DFT results

hybrid DFT (HSE06) gives Pt on Ga's site in zinc-blende GaP in F-43m (charge +1, spin 1, about Cs symmetry, nucleus: P with 1 Pt at 2.32 Å and 3 Ga at 2.37 to 2.41 Å, 2.32 Å from the atom with the most spin, mean of 2 alike) (remark: the ground state is unsure) a ∫(ρ↑ − ρ↓) dV over the atom's Voronoi cell of 0.216 electrons, an atomic s spin population ρs (PAW sphere) of 0.007 electrons, an integrated p spin density inside the atomic PAW sphere of 0.109 electrons and a d-projected spin magnetization within the atom's PAW sphere of 0.006 electrons. r2SCAN+rVV10 predicts that the reaction Si-H + CH3OH → Si-OCH3 + H2 of one molecule with one Si-H bond in a-Si:H with C_H = 10 at.% (simulation cell: H12Si108) (typical bond of 1.49 Å, target Si with 1 H and 3 Si neighbours, departing H with 1 Si neighbours) (remark: barely checked against measurements; a learned potential made the glass; some cells of the glass have a lower form; probably about 0.2 eV too low, to judge by coupled cluster on molecules) has a reaction barrier measured from the free molecule and the empty glass of 1.69 eV. DFT (r2SCAN) predicts that an O atom (bonded to 1 In and 2 Ga; 3.41 Å from the defect) at an O vacancy holding two H (charge 0; as two H on metals; the missing O was bonded to 1 In and 2 Ga; nearest metals Ga at 1.8 Å, In at 2.2 Å, Ga at 2.4 Å, Ga at 3.4 Å and Ga at 3.8 Å) in amorphous oxide with a metal composition of In:Ga:Zn = 2:3:1 (remark: not checked against measurements; a learned potential made the glass; with the core hole its sign may differ) has an initial-state oxygen 1s core-electron binding energy minus its mean value in the film without defects of 0.49 eV and an initial-state ΔBE(O 1s) vs. the same atom without the defect of 0.12 eV. DFT (r2SCAN) predicts that an O atom (bonded to 3 In and 1 Ga; 2.57 Å from the defect) at an O vacancy with one H 6.8 Å away (charge +1; as H on metal; the missing O was bonded to 2 In, 1 Ga and 1 Zn; the metals nearest to the vacant site are Zn at 1.9 Å, In at 1.9 Å, Ga at 2.3 Å, In at 2.5 Å and In at 3.4 Å) in amorphous oxide with a metal composition of In:Ga:Zn = 3:2:1 (remark: such values missed their lab check; a learned potential made the glass; includes a lasting rearrangement of the glass) has a nuclear quadrupole coupling constant C_Q of ¹⁷O of -3.51 MHz and an electric field gradient asymmetry parameter of 0.69. r2SCAN + T-matrix predicts that Bi on Al's site in wurtzite AlN in P63mc (neutral) (remark: not checked against measurements) has a f_res,min from the phonon scattering phase shifts, sharp or broad resonance of 2.4 THz. hybrid DFT (HSE06) gives the Sc_{Si}–Be_{Si} complex in 4H-silicon carbide in P6_3mc, no. 186 (4H structure, complex on a Si k-site and a second Si k-site, net charge 0, spin state S = 1/2, approximate point group C1) a total spin population on the Be atoms of 0.12 electrons, a total spin population on the C atoms of 0.71 electrons, a total spin population on the Sc atoms of 0.03 electrons and a total spin population on the Si atoms of 0.14 electrons. ωB97X-D3(BJ) predicts that the transition state for the insertion reaction Ti(CH3)Cl3 + SiF2 → Ti(SiClF2)(CH3)Cl2 in the gas phase (along the singlet reaction coordinate) has a magnitude of the imaginary vibrational frequency of 105 cm⁻¹ and a Hirshfeld partial charge summed over the first reactant's atoms of -0.02 e. DFT (r2SCAN) predicts that an O atom (bonded to 1 In, 1 Ga and 1 Zn; 3.45 Å from the defect) at an O vacancy holding one H (charge -1; as H on metal; the missing O was bonded to 1 In and 2 Zn; nearest metals Zn at 1.8 Å, Zn at 2.0 Å, In at 2.1 Å, In at 3.3 Å and Ga at 3.4 Å) in amorphous oxide with a metal composition of In:Ga:Zn = 3:1:2 (remark: such values missed their lab check; a learned potential made the glass; it may ionize in a larger cell; metals trap two of the electrons, and in HSE06 such forms are almost never as stable as charge +1) has a nuclear quadrupole coupling constant C_Q of ¹⁷O of 4.41 MHz and an electric field gradient asymmetry parameter of 0.84. r2SCAN+rVV10 predicts that the band of the skeletal bend at CH bonded to two C and Ru (mixed with the antisymmetric Ru-C stretch of CH bonded to two C and Ru; the lower in wavenumber of 2 such; 2 modes per cell) at the reacting site after the step RuCp2 → Ru(C5H5)* + C5H5* on uncovered (111) face of rhodium (slab model with a cell area of 1.0 nm²) (remark: the product may have lower forms) has a proportion of the band due to the named motion of 75 %. r2SCAN on HSE06 geometries predicts that the O_{i}–W_{Hf} complex in ordered Hf0.5Zr0.5O2 in Pc, no. 7 (polar orthorhombic phase, Hf and Zr in alternate (001) planes, charge +1, spin 1/2, about C1 symmetry, nucleus: Zr with 8 O at 2.13 to 2.46 Å, 4.4 Å from the atom with the most spin) (remark: not checked against measurements; this charge is never the stable one) has a CQ(⁹¹Zr) of 14.8 MHz. ωB97M-V//r2SCAN+rVV10 gives the reaction Sc(OCH3)* + F* + CH3OH(g) → Sc(OCH3)2* + HF(g) at a top Sc atom (originally bonded to 6 F) on ScF3(100) surface at a six-coordinate site (in-plane supercell area: 1.62 nm2) (remark: not checked against measurements) an energy change on ligand uptake of 0.51 eV. B2GP-PLYP-D3(BJ)//ωB97X-D3(BJ) predicts that the gas-phase dissociative ionization e⁻ + BMe2(Me-amd) → BMe2 + Me-amd⁺ (rearranged) + 2 e⁻ (Me-amd: N,N'-dimethylacetamidinato) (remark: not checked against measurements) has a thermodynamic threshold (T = 0 K) of 13.27 eV. PBE0-D3(BJ)/SMD//B3LYP-D4 predicts that the B-O bond-breaking reaction in wet etching of borosilicate glass (modeled as a B(OH)F-OSi(OH)3 cluster) by aqueous H2F3⁻ (3 additional explicit water molecules, 1 M etchant, associative mechanism) (remark: this method missed its lab check; the change with temperature is unreliable; rough, as its top isn't a saddle) has a common logarithm of the transition-state theory (TST) rate per bond per second in 1 molar etchant at 80 °C of 6.8. r2SCAN+rVV10 gives layered hexagonal phase of Al0.67Sc0.33N containing zinc at 2.08% and silicon at 2.08% of the cation sites, constrained to stay flat (cell and ions relaxed to zero stress, single Al30Sc16SiZnN48 SQS cell) a cell volume normalised by the number of cation sites of 21.80 Å^3 and a c-to-a ratio of 1.249. PBEsol on rescaled r2SCAN geometries predicts that a suspended (112)-oriented film, 1.13 nm in thickness, of niobium arsenide in I4_1md, no. 109 (asymmetric slab of 10 atomic layers, ordered O adlayer (3.2 atoms/nm²) on the Nb-terminated top surface) (remark: functionals differ widely on its moments) has a N(EF) per atom of the conductor of 0.493 states/(eV atom). PBEsol ΔSCF on r2SCAN+rVV10 geometries gives a Si atom (bonded to 3 C and Cl) of intact adsorbed SiMe3Cl on uncovered (100) face of copper (adsorbed at an areal density of 0.99/nm²) (remark: not checked against measurements; the hole is probably overscreened in this small cell) a work-function-corrected Si 2p3/2 BE shift (adsorbate-free surface Φ added) relative to Si bonded to 3 C and Cl in gas-phase TMSCl of -0.77 eV. rev-vdW-DF2//r2SCAN+rVV10 predicts that the reaction CH3* + H* → CH4(g) (recombinative desorption) at two top atoms that face each other across a trough (Ga-CH3 and N-H) on otherwise unpassivated GaN(10-10) surface (1.32 nm² simulation cell) (remark: r2SCAN+rVV10 missed its lab check on barriers) has an Ea of 1.45 eV and an activation energy of the reverse reaction starting from the adsorbed products of 0.67 eV. DFT (r2SCAN) predicts that Sb substituting for Si at the metastable form of the coincidence interface of tetragonal MoSi2(110) with O-terminated α-quartz SiO2(0001) (substituting on the most compressed Si site, one solute atom per 1.59 nm², matched at 9:7 surface cells, rotated by 19°, SiO2 strained by 4.4% and 4%) (remark: not checked against measurements; an idealized interface, with no sites tried inside the SiO2; the partner has distorted; the clean interface may be only metastable; the host has moments that may be an artifact) has an energy of the segregated solute minus that of the solute on a substitutional site in bulk MoSi2 of -0.02 eV. RPBE at r2SCAN's lattice gives the N_{O}–Al_{Y} complex in C-type yttria (q = +3, point group C1) an average N–O bond length over 2 bonds to the defect N of 1.505 Å and an average Al–O bond length over 3 bonds to the defect Al of 1.786 Å. hybrid DFT (HSE06) gives an N-vacancy defect near the interface of pseudomorphically strained Al0.5Ga0.5N on GaN(0001) (6.0 Å into Al0.5Ga0.5N from interface 1, the Ga-polarity (0001) surface of GaN adjoining Al0.5Ga0.5N, 2 Al + 2 Ga first neighbours) (remark: one site in one model; this method missed its lab check) a trap energy ET − EV for the +3/+1 transition, with respect to the GaN valence band of 0.69 eV, a trap level (+3/+1) below EC of GaN of 2.52 eV, a trap energy ET − EV for the +3/+1 transition, with respect to the Al0.5Ga0.5N valence band of 0.92 eV and a trap level (+3/+1) below EC of Al0.5Ga0.5N of 3.23 eV. r2SCAN on HSE06 geometries gives the N_{O}–F_{O} complex in zirconium silicate in I4_1/amd, no. 141 (charge -1, spin 1/2, about Cs symmetry, nucleus: O with 1 Si at 1.61 Å and 2 Zr at 2.15 to 2.18 Å, 2.15 Å from the atom with the most spin) (remark: this charge is never the stable one) a ∫(ρ↑ − ρ↓) dV over the atom's Voronoi cell of 0.037 electrons. harmonic transition-state theory on rev-vdW-DF2 gives Si3H8* dissociation into SiH3SiH2SiH2* and H* on Si-terminated NbSi2(10-12) with 6.5 preadsorbed Br atoms per nm² (periodic surface cell of 1.53 square nanometres) (remark: this method missed its lab check on clean surfaces' barriers; the surface itself rearranges; an adsorbed state may be short-lived; the layer rearranges into a higher form than its reference, and a lower one may exist; the barrier may be far too high, as the top wasn't joined to the reactant; getting through the layer probably has a higher barrier; no saddle, as the path falls straight to the products) a log₁₀ of the forward rate constant kf (s⁻¹) at 200 °C of 7.8, a log₁₀ of the forward rate constant kf (s⁻¹) at 300 °C of 8.4, a log₁₀ of the forward rate constant kf (s⁻¹) at 400 °C of 8.8 and a log10 of the reverse rate coefficient in s⁻¹ per surface site at 300 °C, for unit coverages of the reacting species of 8.8. hybrid DFT (HSE06) predicts that an O vacancy with added H near the interface of amorphous SiO2 on β-Ga2O3(-201) (interface 1, 1.0 Å deep in β-Ga2O3) (remark: one site in one model; this method missed its lab check) has an isotropic hyperfine coupling constant A_iso of the 69Ga nucleus with the most spin density, charge state 0 of 5907.1 MHz. r2SCAN on HSE06 geometries predicts that the V_{O}–P_{Si} complex in zircon-type hafnium silicate (charge 0, spin 1/2, about Cs symmetry, nucleus: P with 3 O at 1.61 to 1.64 Å, part of the defect, 3.06 Å from the atom with the most spin) (remark: this charge is never the stable one; the isotropic part lacks core polarization) has an isotropic component of the phosphorus-31 hyperfine tensor of 1139 MHz and a ³¹P dipolar HFC A_dip (A∥ = A_iso + 2A_dip) of 38.5 MHz.